{"compound": "a-InGaZnO4 at a low density of 4.75 g/cm³", "system": "O atom (bonded to 2 In and 1 Zn; 3.10 Å from the defect) at an O vacancy holding two H (charge +2; as one H on metal and a hydroxyl; the missing O was bonded to 2 In and 1 Ga; nearest metals Ga at 1.7 Å, In at 2.0 Å, In at 2.4 Å, Ga at 3.3 Å and Zn at 3.8 Å)", "method": "LAK on r²SCAN geometries", "remark": "such values missed their lab check; a learned potential made the glass", "¹⁷O quadrupole coupling constant (C_Q) [MHz]": 4.98}